Calculated properties

formula, symmetry, case, theory, remark, result
Ag2Sn, P-62m, -, HSE, -, density of states within about 0.4 eV of the Fermi energy 0.267 states/eV per atom
MgIrZn, Imma, "Ir-site Au, 25% Au substitution", HSE12, -, density of states within about 0.4 eV of the Fermi energy 0.278 states/eV per atom
GaSiTe4, I-4, -, vdW-DF2, -, density of states within about 0.4 eV of the Fermi energy 0.631 states/eV per atom
Ca5GaGe2, I4/mcm, "neutral Ge antisite on the Ga site, 32-site supercell", HISS, "doubtful: the average over energy may be far from the value at the Fermi level itself, and can even change the other way", density of states within about 0.4 eV of the Fermi energy 0.417 states/eV per atom
Cr15Sb, I41/amd, far pair, GGA-PBEsol, -, density of states within about 0.4 eV of the Fermi energy 0.930 states/eV per atom
Fe4AsPO11, P1, -, GGA-PBEsol, not the ground state, density of states within about 0.4 eV of the Fermi energy 0.481 states/eV per atom; spin polarization near E_F -54.95 %; largest single-site spin moment (m_max) 3.983 μ_B; mixing enthalpy with respect to P-1 Fe4As2O11 and P-1 Fe4P2O11 2.062 meV atom⁻¹
NbMnPd14, P4/mmm, "neutral missing Pd atom (site 3 of 5), 32-site supercell", r2SCAN+rVV10, -, density of states within about 0.4 eV of the Fermi energy 0.933 states/eV per atom; spin polarization near E_F -6.70 %; total magnetic moment per cell 9.935 μ_B; largest single-site spin moment (m_max) 4.255 μ_B
Ti2Ir2NiCuAl2, P-4m2, -, GGA-PBEsol, -, density of states within about 0.4 eV of the Fermi energy 0.707 states/eV per atom
VW3CN3, P3m1, -, r²SCAN, -, density of states within about 0.4 eV of the Fermi energy 0.409 states/eV per atom
TaNi3, R-3m, -, HISS, -, density of states within about 0.4 eV of the Fermi energy 0.243 states/eV per atom
Pt3NiAl2, C2/m, -, GGA-PBEsol, -, density of states within about 0.4 eV of the Fermi energy 0.412 states/eV per atom
Sc2Zn3Al, P63/mmc, -, DFT-LDA, -, density of states within about 0.4 eV of the Fermi energy 0.812 states/eV per atom